Simulation summary

F-terminated amorphous HfO$_{2}$ (6.7 F nm⁻²), F atom (bonded to Cl; F-Cl 1.70 Å) of intact adsorbed ClF3, adsorbed at an areal density of 0.84/nm² by HSE06 ΔSCF on r²SCAN+rVV10 geometries (remark: not checked against measurements; one small patch, and a learned potential made the glass; the surface is metastable, as it has a lower form; partly dissociated, with a bond stretched by over 18%; at best metastable, as a reacted form is lower; less sure, as electrons probably drifted into a level that the hole pulls down) => E$_{B}$(F 1s) − E$_{B}$(F 1s of gaseous ClF$_{3}$, site bonded to Cl at 1.61 Å) -4.34 eV
Si0.5Ge0.5(100)-(2×1), with one Cl on each dimer atom, etch step (*Si)GeCl3 + *Si-Cl → *Si-*Si + GeCl4(g), where the two that stay were already bonded before the step (GeCl4 leaving, with a neighbour's Cl; once the site has reacted with 2 HCl), at the Ge that starts bonded to Cl at 2.15, Cl at 2.16, Cl at 2.16 and Si at 2.45 Å, whose 2.45 Å bond breaks, 1.22 nm² cell by RPBE//r²SCAN+rVV10 (remark: r2SCAN+rVV10 missed its lab check on desorption; includes the strain of a crowded layer; may include the relief of strain in an etched pit; one random arrangement of the alloy) => reaction energy to separated products -0.46 eV, E$_{des}$ of the gaseous product -0.55 eV
ordered In$_{0.25}$Al$_{0.75}$As (P$\bar{4}$3m), Er$_{\mathrm{Al}}$, chemically ordered alloy, growth conditions giving the lowest formation energy, Δμ(Er) = -3.52 eV, Δμ(Al) = -1.25 eV with respect to elemental Er and Al by r²SCAN with HSE06 band edges (remark: the defect may not keep this charge in a larger cell; the guest's 4f shell is frozen; not checked against measurements) => formation energy (charge -1, Fermi level at VBM) 4.28 eV, formation energy (charge -2, Fermi level at VBM) 7.03 eV
ordered Hf$_{0.5}$Zr$_{0.5}$O$_{2}$ (Pc), Sc$_{\mathrm{Hf}}$-Mg$_{\mathrm{Hf}}$ pair, -1 charge state, polar o-phase, Hf and Zr ordered on alternate (001) planes by r2SCAN meta-GGA => Bader partial charge q on one oxygen atom lying 1.0 Å from the defect center -0.78 e, Bader partial charge q on one oxygen atom lying 1.7 Å from the defect center -0.76 e, Bader partial charge q on one oxygen atom lying 2.0 Å from the defect center -1.32 e, Bader partial charge q on one oxygen atom lying 2.5 Å from the defect center -1.33 e, Bader partial charge q on one oxygen atom lying 2.7 Å from the defect center -1.34 e, Bader partial charge q on one zirconium atom lying 2.9 Å from the defect center 2.65 e
α-quartz SiO2(10-10) with 7.6 vicinal silanols per nm², etch step (*O)2SiF2 + HCl(g) → (*O)SiClF2 + *OH (HCl breaking the Si-O back bond; once the site has reacted with 1 HF), 1.31 nm² cell by r²SCAN+rVV10 => Si-Cl distance at the transition state (a bond that the reaction forms) 2.44 Å, O-H distance at the transition state (a bond that the reaction forms) 1.03 Å, chlorine–hydrogen separation in the transition state for the bond that breaks 1.85 Å, silicon–oxygen separation in the transition state for the bond that breaks 1.76 Å
TiAl (P4/mmm), L10 structure, in tension along [101], other stresses relaxed by r2SCAN meta-GGA (remark: not checked against measurements; run without spin, though a magnetic state lies lower at the highest stress) => engineering tensile strain at peak stress 13.8 %
AlN(10$\bar{1}$0) (clean surface), F atom (in F4Mo; bonded to Mo) of reacted MoF6 (split into F4Mo (on Al and N) and 2 × F (on Al)), adsorbed at an areal density of 1.08/nm² by HSE06 ΔSCF on r²SCAN+rVV10 geometries (remark: its lab check passed, but had no case like this; other products may be lower; less sure, as electrons probably drifted into a level that the hole pulls down) => F 1s core-level binding energy (CLBE, from the surface's pre-adsorption vacuum level, aligned to one measured peak) 689.70 eV
gaseous IrBr(CO), name: bromo(carbonyl)iridium by binary-encounter-Bethe (BEB) theory on G0W0 levels//ωB97X-D3(BJ) (remark: not checked against measurements) => maximum total electron-impact ionization cross section 13.7 Å², electron kinetic energy at the ionisation cross-section peak (E$_{peak}$) 71 eV
substitutional Cl at the O site in a-InGaZnO with In:Ga:Zn = 2:2:1, averaged over sites by HSE06 hybrid DFT (remark: a learned potential made the glass; not checked against measurements; a lower hop is often missed; one hop doesn't show how mobile it is; the sites that gave a value needn't be typical) => lowest single-hop migration barrier of Cl, charge +1 1.18 eV
NbAl$_{3}$ (I4/mmm), helium trapped by the aluminum vacancy, most stable inequivalent Al site, He with 4 Nb + 8 Al neighbours, including the vacancy formation energy, gaseous He reference, Al removed to elemental Al by PBEsol on rescaled r²SCAN geometries (remark: not checked against measurements) => solution energy without ZPE correction 3.73 eV, solution energy including r2SCAN zero-point energy 3.79 eV
clean (100) surface of germanium with p(2×2) ordering of buckled dimers, C atom (bonded to H, C and 2 Co) of intact adsorbed dicobalt hexacarbonyl tert-butylacetylene, adsorbed at an areal density of 0.78/nm² by r²SCAN+rVV10 (remark: partly dissociated, with a bond stretched by over 18%) => d(C–H) 1.09 Å, C–C bond length 1.40 Å, d(C–Co) 1.97 Å, height along the surface normal, measured from the adsorbate-free slab's topmost heavy atom 1.7 Å
Si(100)-(2×1), with one H on each dimer atom, etch step H2O2(g) → H2O (near the surface, with no covalent bond to it) + O (on the site's neighbour Si and the site's own Si), with the surface's Si-Si (the named bond) parted (the first reaction of H2O2 near the Si-Si back bond of (*Si)2(*SiH)Si(OH)), 1.18 nm² cell by r²SCAN+rVV10 (remark: not checked against measurements) => adsorption energy E$_{ads}$ before reaction (negative = exothermic) -0.52 eV, E(product) − E(separated reactants) -5.40 eV
gaseous Ir(allyl)(CO)2, name: (allyl)dicarbonyliridium by G0W0@ωB97X-D3(BJ)//ωB97X-D3(BJ) (remark: not checked against measurements) => E$_{B}$ of occupied level 13 (numbered from the HOMO, degenerate levels grouped) 19.1 eV, E$_{B}$ of occupied level 14 (numbered from the HOMO, degenerate levels grouped) 22.2 eV, E$_{B}$ of occupied level 15 (numbered from the HOMO, degenerate levels grouped) 25.9 eV, E$_{B}$ of occupied level 16 (numbered from the HOMO, degenerate levels grouped) 34.4 eV
In-Ga-Zn oxide (amorphous, 1:2:1 metal atomic ratio), Zn atom (bonded to 4 O; 3.29 Å from the defect) at interstitial H (charge +1; as a hydroxyl; nearest metals Ga at 2.5 Å, In at 2.7 Å, In at 3.0 Å, Zn at 3.0 Å and Ga at 3.1 Å) by LAK on r²SCAN geometries (remark: such values missed their lab check; a learned potential made the glass) => ⁶⁷Zn quadrupole coupling constant (C_Q) 29.3 MHz
orthorhombic Hf$_{0.5}$Zr$_{0.5}$O$_{2}$ capacitor with TiN(111) electrodes, added O atom (bonded to 3 Ti at 2.20 to 2.27 Å and 2 Zr at 2.23 to 2.34 Å; 1.4 Å outside the electrode's outer plane that the polarization points towards) at interstitial O (1.4 Å outside the electrode's outer plane that the polarization points towards) in a stack by LAK ΔSCF on r²SCAN geometries (remark: atoms' shifts narrowly missed their lab check; one small model of the interface; the stack's own moments are left out; the shift's zero is unsure by a few tenths of an eV) => O 1s core-level shift vs. the average line 3–5.5 Å from the metal in pristine orthorhombic Hf$_{0.5}$Zr$_{0.5}$O$_{2}$ -0.18 eV
the reaction MoCp(CO)2(NO)* → Mo(cyclo[CCHCHCHCH])(CO)2(NO)* + H* on Mo(110) precovered with 9.1 CO per nm², 1.75 nm² cell by r²SCAN+rVV10//rev-vdW-DF2 (remark: the same calculation in rev-vdW-DF2 missed its lab check on clean surfaces' barriers; the barrier may be too high, as the path starts above the reactants' lowest state; the layer rearranges into a higher form than its reference, and a lower one may exist; any barrier to entering the layer is left out) => TS energy vs. gas-phase reactant -2.90 eV
In-Ga-Zn oxide (amorphous, 4:2:3 metal atomic ratio), O atom (bonded to 4 In; to 3 In without the defect; 3.90 Å from the defect) at an O vacancy with one H 2.2 Å away (charge -1; as H on metal; the missing O was bonded to 2 In and 2 Ga; the metals nearest to the vacant site are In at 1.5 Å, Zn at 1.7 Å, In at 2.3 Å, Ga at 2.8 Å and Ga at 3.7 Å) by r2SCAN meta-GGA (remark: not checked against measurements; a learned potential made the glass; metals trap two of the electrons, and in HSE06 such forms are almost never as stable as charge +1; without the cell's charged background, about 0.2 eV higher per unit of positive charge; with the core hole its sign may differ) => O 1s BE shift (initial state only) vs. mean O BE of the defect-free film 0.00 eV, initial-state oxygen 1s core-electron binding energy minus that of the same atom without the defect 0.08 eV
As$_{2}$Se$_{3}$ in the amorphous state, reaction As-Se + NH3 → As-NH2 + H-Se of one molecule with one As-Se bond, one bond chosen as representative, 2.5 Å long, coordination 3 Se at the attacked As and 2 As at the leaving Se, angle at that Se 88° by r²SCAN+rVV10 (remark: barely checked against measurements; a learned potential made the glass; probably about 0.2 eV too low, to judge by coupled cluster on molecules; the attacked bond doesn't fully break) => transition-state energy relative to the gas-phase molecule and pristine glass 1.24 eV, E$_{a}$ (from the molecule's lowest state next to the bond) 1.25 eV
uncovered (0001) face of ruthenium, band of the C-H stretch of CH3 bonded to N (the lower in wavenumber of 2 such; 2 modes per cell) at the reacting site before the step NMe2* → NMe* + CH3* (earlier: NMe2 is adsorbed alone), cell area 1.0 nm² by DFT (PBEsol) (remark: such values missed their lab check in r2SCAN+rVV10) => intensity-weighted average harmonic wavenumber 2640 1/cm
h-BN, Va$_{\mathrm{N}}$-C$_{\mathrm{B}}$ pair, at the measured lattice, charge +1, spin 1/2, about C2v symmetry, nucleus: N with 1 C at 1.32 Å and 2 B at 1.48 to 1.50 Å, 1.32 Å from the atom with the most spin, mean of 2 alike by r²SCAN on HSE06 geometries (remark: in a test radical the isotropic part was over 25% off the all-electron value) => ¹⁴N Fermi contact hyperfine constant 12.5 MHz, dipolar hyperfine coupling T of ¹⁴N (A∥ = A$_{iso}$ + 2T) 3.29 MHz
amorphous In-Ga oxide (In:Ga = 1:5), O atom (bonded to 1 In and 2 Ga at 1.82 to 2.12 Å), defect-free, quenched sample 5 by r2SCAN meta-GGA (remark: such values missed their lab check; a learned potential made the glass) => C_Q(¹⁷O) 3.53 MHz, quadrupolar asymmetry parameter η$_{Q}$ 0.76
TiC (Fm$\bar{3}$m), vacancy-mediated beryllium diffusion, substituting for Ti, as a complex with a vacant Ti site by r2SCAN meta-GGA (remark: this method missed its lab check; a lower path may be missing; may be too low, as another hop didn't converge) => Q at fixed vacancy concentration 3.50 eV
vacant oxygen site near the boundary between the Al$_{2}$O$_{3}$ overlayer and arsenic-terminated GaAs(001), 4.0 Å into the amorphous Al$_{2}$O$_{3}$ from interface 1, the upper (001) face of GaAs terminated in arsenic, at a site bonded to 3 aluminum atoms by HISS (remark: one site in one model; shallow levels aren't counted; a lower structure may be missing) => lowest-energy charge state with the Fermi level at the GaAs valence band edge 2 e, most stable defect charge when the Fermi energy is at the bottom of the GaAs conduction band 0.00 e
hydroxylated cubic bixbyite In$_{2}$O$_{3}$(111) (3.4 bridging OH/nm²), surface O atom (bonded to 3 In, and to Ga of the adsorbate; 0.4 Å below the adsorbate-free surface's top heavy atom) beside the adsorbed product of the step O-H* + GaMe3 → O-GaMe2* + CH4, adsorbed at an areal density of 0.56/nm² by PBEsol ΔSCF on r²SCAN+rVV10 geometries (remark: its lab check passed, but had no case like this; the product may have lower forms) => O 1s core-level binding energy (CLBE, from the surface's pre-adsorption vacuum level, aligned to one measured peak) 534.37 eV, O 1s relative binding energy (substrate line set to zero) 0.31 eV
an As dangling bond (backed by one Al, one Ga and one In) with added O near the interface of Al2O3 on As-terminated In0.5Ga0.5As(001), 0.8 Å into the In0.5Ga0.5As from interface 2, the lower As-terminated (001) face of In0.5Ga0.5As against Al2O3 by r2SCAN meta-GGA (remark: one site in one model; the carrier is trapped on other atoms nearby; the site was built around H, so may be tight; a lower structure may be missing; the passivant also bonds to other atoms; not checked against measurements) => energy gain on capture of a free O atom (positive if bound) without change of the charge state 0 6.16 eV
Mo$_{2}$N (I4$_{1}$/amd), suspended (001)-oriented film, 1.19 nm in thickness,, 18 atomic layers, 300 K, current along the more conductive in-plane <100> axis, by projection on atomic spheres by r2SCAN meta-GGA => G$_{layer}$/G$_{total}$ (ballistic, layer 1 from the top, Mo) 9.2 %, G$_{layer}$/G$_{total}$ (ballistic, layer 2 from the top, N) 0.8 %, G$_{layer}$/G$_{total}$ (ballistic, layer 3 from the top, Mo) 8.6 %, G$_{layer}$/G$_{total}$ (ballistic, layer 4 from the top, Mo) 4.2 %, G$_{layer}$/G$_{total}$ (ballistic, layer 5 from the top, N) 1.0 %, G$_{layer}$/G$_{total}$ (ballistic, layer 6 from the top, Mo) 8.9 %
rutile TiO$_{2}$ with 2 Ti replaced by Al and 1 oxygen vacancy in a supercell of 8 formula units, lowest-energy configuration found, (110) film coherently strained to SnO$_{2}$, space group P1 by DFT (PBEsol) (remark: not checked against measurements; the film keeps a shear from its dopants' order) => film in-plane strain set through the basal cell parameter (positive in tension) 4.86 %, in-plane strain ε$_{∥}$ applied via c (> 0 for tension) 8.95 %
hydroxylated α-Al$_{2}$O$_{3}$(0001) with 15.3 bridging OH per nm², reaction O-H* + Y(MeCp)3 → O-Y(MeCp)2* + MeCpH (first ligand exchange), 1.37 nm² supercell by transition-state theory on HSE06-D3(BJ)//r²SCAN+rVV10 (remark: r2SCAN+rVV10 missed its lab check on barriers) => log10(k/s⁻¹) from the adsorbed state at 100 °C -5.5, log10(k/s⁻¹) from the adsorbed state at 200 °C -1.6, log10(k/s⁻¹) from the adsorbed state at 300 °C 1.0, log10(k/s⁻¹) from the adsorbed state at 400 °C 2.8
bilayer of GaSe-type Ga2SSe (S-Ga-Ga-Se from the bottom) on H-MoTe2 in AbA BccB stacking, stacking listed bottom to top, anions in uppercase, layers strained to a common in-plane lattice constant by rev-vdW-DF2 with spin-orbit coupling (remark: not checked against measurements) => valence band edge E$_{v}$(K) relative to the vacuum above the top surface -4.857 eV, contribution of layer 1 from the bottom to the valence band maximum 100 %, contribution of layer 2 from the bottom to the valence band maximum 0.00 %, E$_{C}$(K) − E$_{vac}$,top -4.012 eV, wavefunction weight on layer 1 from the bottom at the conduction band edge E$_{c}$ 100 %, wavefunction weight on layer 2 from the bottom at the conduction band edge E$_{c}$ 0.00 %
gaseous P(NEt2)2(OH), name: bis(diethylamino)(hydroxy)phosphine by ωB97M-V//ωB97X-D3(BJ) => N 2p component of the MO emptied upon vertical ionization 53 %, P 3p component of the MO emptied upon vertical ionization 17 %, C 2p component of the MO emptied upon vertical ionization 9 %, P 3s component of the MO emptied upon vertical ionization 8 %, H 1s component of the MO emptied upon vertical ionization 5 %, √⟨r²⟩ of the orbital emptied upon vertical ionization 1.9 Å
zinc-blende-type AlN alloyed with Be and Si at cation fractions of 25% and 25%, respectively, zero stress, one Al$_{24}$Be$_{12}$Si$_{12}$N$_{48}$ special quasirandom structure (SQS) by HSE06 on r²SCAN+rVV10 geometries (remark: not checked against measurements) => ΔE$_{v}$ relative to wurtzite (anion alignment) -0.24 eV, CBM offset from the wurtzite phase with alignment at the anions -1.58 eV
thermal ALD of Cu on Cu(111) from Cu(acac)2, then chd, doses: 10 Pa for 2 s then 100 Pa for 10 s, with 5 s purges, acac: acetylacetonate, chd: 1,3-cyclohexadiene by a mean-field microkinetic model on rev-vdW-DF2 (worse than guessing on published processes) (remark: this model missed its lab check; the precursor already loosens a ligand as it lands; the model has no sink for the precursor's carbon, so any that stays limits growth; self-limited growth, with solid C favoured) => net Cu loading per cycle at T = 400 °C 3.9 atoms/nm²